Simulation summary

(101) face of α-cristobalite (SiO2) bearing 4.9 chlorine atoms per square nanometer, reaction Cl* + MoOCl4 → MoOCl5* (bound by one of its O in the place of that Cl), surface cell area 1.63 nm², p = 10 Pa by transition-state theory on r2SCAN+rVV10 (remark: this method missed its lab check on sticking probabilities; the product can fall back, so it assumes a further step that takes 1 s; with estimated vibrations) -> log10 of net reaction events per site per second at 150 °C, disregarding competing reactions -13.4, log10 of net reaction events per site per second at 250 °C, disregarding competing reactions -12.7, log10 of net reaction events per site per second at 350 °C, disregarding competing reactions -12.8, log10 of net reaction events per site per second at 450 °C, disregarding competing reactions -12.9
clean Cu(111), reaction [C6H6N]* + AlCl3 → Cl* + [C6H6N]AlCl2 at a full inhibitor layer of aniline (bound by aniline → C6H6N* + ½ H2; 5.4 per nm²), surface cell area 1.48 nm², p = 10 Pa by transition-state theory on optB88-vdW//r2SCAN+rVV10 (remark: not checked against measurements; a lower path may exist; a surface atom is drawn up, over an unknown barrier; an inhibitor lifts off the surface, over an unknown barrier; from a constrained structure, not a true saddle; includes a rearrangement of the surface; the final products' energy is unknown; with estimated vibrations) -> log10 of net reaction events per site per second at 150 °C, disregarding competing reactions -19.5, log10 of net reaction events per site per second at 250 °C, disregarding competing reactions -15.7, log10 of net reaction events per site per second at 350 °C, disregarding competing reactions -13.0